Computed values

[PBEsol+D3(BJ)] AlGa3P4 (space group Cm): calculated minimum direct energy gap = 1.756 eV
[PET-MAD-S 1.6 (machine-learned potential)] WMo (space group Cmmm) (remark: without LO-TO splitting): maximum zone-center phonon frequency (no LO-TO splitting) = 219 cm-1
[DFT (PBEsol)] Sc2YN3 (space group P-3m1), +1.6% uniaxial strain along [1-100]: energy relative to the unstrained structure = 3.120 meV atom⁻¹, uniaxial stress (tension positive) = 5.281 GPa
[DFT (PBEsol)] SiWO5 (space group Pm): formation energy per atom = -2.23 eV/atom